* hydroxylated wurtzite ZnO(10-10), with 3.0 terminal OH, 3.0 bridging OH and 3.0 H2O per nm², surface Zn atom (bonded to 4 O, and to O of the adsorbate; 1.4 Å below the adsorbate-free surface's top heavy atom) beside reacted acetic acid (split into C2H3O2 (on Zn) and H (on O)), coverage 0.75 per nm²: r2SCAN ΔSCF on r2SCAN+rVV10 geometries (remark: its calibration, in a metal, may not carry over; other products may be lower) Zn 2p3/2 core ionization energy (relative to the vacuum level of the surface with no adsorbate, calibrated using one experimental peak) 1026.12 eV
* 180° domain wall on (010) in polar orthorhombic (Pca21) ZrO$_2$, keeping the tetragonal pattern, polar layers in register, biaxial ε = -1% transverse to the polar axis: LDA on r2SCAN+rVV10 geometries (remark: not checked against measurements; may be far too low, as this method favours a form midway through the step) coherent domain-wall motion barrier per step, with O kept in its cation tetrahedron 86.8 mJ/m²
* aqueous cleavage of the Ge-S bond of Ge(OH)3-SGeH3 (a cluster model of sulfur-passivated germanium) by HF, 3 additional explicit water molecules, 1 M etchant, associative mechanism: r2SCAN-D4/SMD//B3LYP-D4 (remark: this method missed its lab check) ΔG(separated reactants → reactant complex) at 25 °C 13.7 kJ mol⁻¹, free energy of TS1 (Ge–F formation with H transfer) relative to the isolated reactants at 25 °C 38.3 kJ mol⁻¹, Gibbs free energy of the first intermediate (adduct) relative to the separated reactants at 25 °C 16.1 kJ mol⁻¹, Gibbs free energy of the second transition state (H transfer) relative to the separated reactants at 25 °C 55.0 kJ mol⁻¹, free energy of intermediate 2 (an adduct) with respect to the isolated reactants at 25 °C 54.5 kJ mol⁻¹
* free-standing SnO$_2$ in the rutile structure (P42/mnm, (110) slab, thickness = 4 cation layers), 2×1 in-plane cell, uptake of 4 HF per face per 43 Å²: r2SCAN+rVV10 (remark: not checked against measurements) average net charge from Bader analysis of surface OH attached to 2 metal centers -0.60 e
* the gas-phase ligand exchange Mo(N(CH3)2)4 + AlH3 → MoH(N(CH3)2)3 + AlH2(N(CH3)2): collision theory for hard spheres 5 Å across (remark: not checked against measurements; no saddle was found, and the real rate may be far lower; needs a change of spin, so may be far slower; another path, which needs no crossing of spins, may set the rate; the pair may be trapped as a complex) decadic logarithm of an upper limit on the high-pressure rate constant k$_∞$ (cm³ molecule⁻¹ s⁻¹) on the triplet potential energy surface at 100 °C -9.4, decadic logarithm of an upper limit on the high-pressure rate constant k$_∞$ (cm³ molecule⁻¹ s⁻¹) on the triplet potential energy surface at 200 °C -9.3, decadic logarithm of an upper limit on the high-pressure rate constant k$_∞$ (cm³ molecule⁻¹ s⁻¹) on the triplet potential energy surface at 300 °C -9.3, decadic logarithm of an upper limit on the high-pressure rate constant k$_∞$ (cm³ molecule⁻¹ s⁻¹) on the triplet potential energy surface at 400 °C -9.2
* zinc-blende gallium phosphide, gallium-site platinum ($\mathrm{Pt_{Ga}}$): hybrid DFT (HSE06) (remark: a charge may not be stable) lowest stable defect charge state -3 e
* TaN(100) (cubic, clean, distorted), Ge atom (in Cl2Ge; bonded to 2 Cl, and to Ta of the surface) of reacted GeCl4 (split into Cl2Ge (on Ta) and 2 × Cl (on Ta)), surface concentration Γ = 0.65 nm⁻²: r2SCAN on r2SCAN+rVV10 geometries (remark: the thin slab distorts; the surface is metastable, as it has a lower form; other products may be lower) ground-state Bader charge of Ge 0.46 e, Bader charge of Ge with the core hole (hole charge included) 0.34 e, core-hole-induced increase in the adsorbate's Bader electron count (overestimates CT) 0.98
* HfO2 [Pca21], Mg on Hf's site next to a vacancy of O, charge +1, spin 1/2, on the O site with 3 Hf at a mean 2.10 Å, about C1 symmetry, nucleus: O with 3 Hf at 2.04 to 2.23 Å, 2.56 Å from the atom with the most spin: PBEsol on HSE06 geometries (remark: this charge is never the stable one; the electron may be partly the host's own) isotropic part of the ¹⁷O hyperfine tensor -9.91 MHz, anisotropic ¹⁷O hyperfine coupling constant b (A∥ = a + 2b) -20.1 MHz, ¹⁷O quadrupole coupling constant 1.85 MHz, Voronoi spin population of the atom 0.128 electrons
* amorphous InGaZnO4 of low density (5.53 g/cm³), O atom (neighbours Ga at 1.91 Å (which has 4 O), Zn at 1.98 Å (4 O), Zn at 2.12 Å (4 O), Zn at 2.13 Å (5 O); 2.46 Å from the defect) at an O vacancy (charge +2; the missing O was bonded to 1 In, 1 Ga and 2 Zn; nearest metals Zn at 1.5 Å, Ga at 2.3 Å, In at 2.4 Å, Ga at 3.2 Å and Zn at 3.3 Å): r2SCAN ΔSCF (remark: not checked against measurements; a learned potential made the glass; without the cell's charged background, about 0.2 eV higher per unit of positive charge) ΔE$_B$(O 1s) with respect to the pristine-film O average 0.34 eV
* amorphous In-Ga-Zn oxide (In:Ga:Zn = 1:1:4), O atom (bonded to 2 In and 2 Zn; 3.37 Å from the defect) at an O vacancy holding one H (charge +1; as H on metal; the missing O was bonded to 2 In and 2 Zn; nearest metals In at 1.9 Å, Zn at 2.0 Å, Zn at 2.2 Å, In at 3.0 Å and Ga at 3.0 Å): LAK on r2SCAN geometries (remark: such values missed their lab check; a learned potential made the glass) nuclear quadrupole coupling constant C_Q of ¹⁷O 2.24 MHz
* amorphous mixed oxide of indium, gallium and zinc in the atomic proportions 1:3:6, O atom (bonded to 3 Zn; 3.09 Å from the defect) at an O vacancy holding one H (charge +1; as H on metal; the missing O was bonded to 1 Ga and 3 Zn; nearest metals Zn at 1.8 Å, Zn at 1.8 Å, Zn at 2.7 Å, Zn at 2.9 Å and Ga at 2.9 Å): DFT (r2SCAN) (remark: not checked against measurements; a learned potential made the glass; includes a lasting rearrangement of the glass; without the cell's charged background, about 0.2 eV higher per unit of positive charge; with the core hole its sign may differ) initial-state O 1s binding energy relative to the average for oxygen in the defect-free film -0.31 eV, defect-induced initial-state shift in the O 1s binding energy of the same atom -0.15 eV
* wurtzite AlN [P63mc], Sc on Al's site next to a vacancy of N, charge 0, spin 1/2, about Cs symmetry, nucleus: Al with 3 N at 1.89 to 1.92 Å, 2.99 Å from the atom with the most spin, mean of 2 alike: DD-PBE0 on HSE06 geometries (remark: the sign means little, as η is near 1) e²qQ/h of ²⁷Al -5.15 MHz
* surface reaction RuCl2(CO)3* → RuCl(CO)3* + Cl* on the (110) face of CsCl-type RuSi with mixed Ru–Si termination and 6.2 preadsorbed CH3 per nm², 0.97 nm² cell: harmonic transition-state theory on r2SCAN+rVV10//rev-vdW-DF2 (remark: the same calculation in rev-vdW-DF2 missed its lab check on clean surfaces' barriers; the surface itself rearranges; the layer rearranges into a higher form than its reference, and a lower one may exist; an adsorbed state may be short-lived; the barrier may be too high, as the path starts above the reactants' lowest state; the saddle has no imaginary mode on a rigid slab; may be too fast, as any rise to the separated fragments isn't counted) log10 of the forward rate constant in s⁻¹ at 200 °C 6.7, log10 of the forward rate constant in s⁻¹ at 300 °C 7.8, log10 of the forward rate constant in s⁻¹ at 400 °C 8.5
* an intermediate of the gas-phase reaction Ru(C2H5)Cp(CO)2 + Si(OH)(CH3)(OSiH3)2 → Ru(OSi(CH3)(OSiH3)2)Cp(CO)2 + C2H6, singlet, in which the incoming O or N is bound to a CO's carbon, off the path; second reactant: a molecular model of a silanol beside a methyl; surface modeled: a low-k organosilicate: PW6B95-D3(BJ)//ωB97X-D3(BJ) (remark: not checked against measurements) relative enthalpy ΔH at 298 K (isolated reactants taken as zero) 41.4 kJ mol⁻¹
* interstitial H near the interface of amorphous Al2O3 on β-Ga2O3(-201), 0.2 Å into the β-Ga2O3 from interface 1, bonded to 1 O at charge +1, bonded to 3 Al at charge -1: DFT (r2SCAN) (remark: one site in one model; shallow levels aren't counted; includes a wider rearrangement of the stack) stable charge across the gap of β-Ga2O3 1 e
* rhombohedral bismuth(III) selenide, argon in an interstitial position ($\mathrm{Ar_{i}}$): r2SCAN+rVV10 nearest-neighbor Ar-Se distance (charge state 0) 3.00 angstrom